First-principles data

formula, space group, method, result
rhombohedral InSbS2, R3m, rVV10, min. optical phonon freq. at Γ (imag. as negative) 43.82 1/cm
orthorhombic ordered Hf0.5Ti0.5VSi2, Pmmm, optB88-vdW, average DOS within approximately ±0.2 eV of the Fermi level 0.692 states/eV per atom